With transition-state theory on r²SCAN+rVV10 (no better than guessing on published processes), we obtain for the initial uptake of bis(ethylcyclopentadienyl)ruthenium after the inhibitor 2,2,6,6-tetramethyl-3,5-heptanedione (enol) (100 Pa; a layer with a one-molecule gap in each cell wherever it stays) on bare Cu(111) vs. methylated a-SiO2 as a SiOCH model (2.8 nm⁻² Si-CH3, 1.4 nm⁻² OH) (precursor at 10 Pa) (remark: this method missed its lab check on sticking probabilities; first steps on ideal surfaces, not a film's selectivity; one patch of a glass that a learned potential made; the slab may have a lower form; this approach missed its lab check on selectivity; uptake on Cu(111) may be too high; uptake on SiOCH may be too high) a log10 of the uptake rate ratio of Cu(111) to SiOCH at 250 °C of 12.1 and a log10 of the uptake rate ratio of Cu(111) to SiOCH at 350 °C of 9.5.